Computed values

BaLa3As3S [P-6m2, No. 187]
functional: GGA-PBE
calculated smallest direct gap: 1.189 eV

Ti2SiGe [Pmmm], +1.2% biaxial strain in the (100) plane
functional: GGA-PBE
remark: without LO-TO splitting
highest zone-center phonon frequency: 352 cm-1

GeSi2 [P-3m1, No. 164]
functional: Tersoff (force field)
lowest optical phonon at the zone centre (negative if imaginary): 112.9 cm⁻¹

Co2PtSi6 [P-3m1], on the lattice of Co2NiSi6
functional: r²SCAN
density of states within about 0.2 eV of the Fermi level: 0.192 states/eV per atom